DFT results

PBEsol predicts that a neutral molybdenum antisite on the tungsten site in ordered W0.25Mo0.75 (P4/mmm) (32-atom cell, W-rich) has a ΔE_f of 0.03 eV.
PBEsol predicts that a magnesium-on-silver substitution in AgCuIn4 (I422) (12.5% Mg) (remark: doubtful) has a near-Fermi-level density of states (DOS, window half-width ≈ 0.4 eV) of 0.409 states/eV per atom.
rev-vdW-DF2 predicts that a sheet of Ni2SbPS6 (P31m) (2 layers) (remark: doubtful) has a work function Φ of 5.46 eV.
SevenNet-0 (machine-learned potential) predicts that Cd2Al3GaS8 (C2) has a bulk modulus of 36 GPa.
SevenNet-0+D3(BJ) (machine-learned potential) predicts that In2SiGeO7 (Imma) (remark: doubtful: the cell and its end members may not have kept one structure) has an E_mix (ref. In2Ge2O7 and In2Si2O7, both Fd-3m) of -0.616 meV per atom.
PBE+D3(BJ) gives CuSnO2 (P4mm) an a of 3.856 angstrom, a mass per unit volume of 5.858 g/cm³, a mean nearest-neighbour (NN) spacing of 2.034 angstrom and a mean interlayer spacing ⟨d⟩ of 4.085 angstrom.
PBE predicts that the barium hafnium sulfide (11-20) surface (P3m1) (6.7 Å film) (remark: doubtful: it includes the strain energy of another functional's geometry) has a surface energy γ of -0.05 J m⁻².
PBE predicts that a chlorine-on-oxygen substitution in O3-sodium cobalt oxide (12.5% Cl) (remark: doubtful: the run may have ended in a false, metastable or unconverged electronic or spin state) has an a of 3.097 angstrom, a lattice parameter c of 16.77 angstrom, an average of the 3 shortest interatomic distances from the doping site of 2.418 angstrom and a volume change per atom of 19.02 %.
WC gives a lead-on-aluminum substitution in YAl2N3 (P-3m1) (1 in 8) (remark: doubtful: it includes the strain energy of another functional's geometry) a ΔE_sub of 6.16 eV.
PBE gives an atomically thin sheet of niobium diselenide (P63/mmc) (2 layers) a near-Fermi-level density of states (DOS, window half-width ≈ 0.2 eV) of 0.877 states/eV per atom.
LDA gives 1T-HfSe2 (P-3m1) (remark: doubtful: the gap is so narrow that the bands may be crossed or inverted) a calculated E_gap of 0.02 eV. Experimentally, it has a band gap of 1.13 eV (CdI2 type, indirect, optical absorption).
PBE predicts that an atomically thin sheet of ZrSSe has an electron affinity (EA) of 5.11 eV.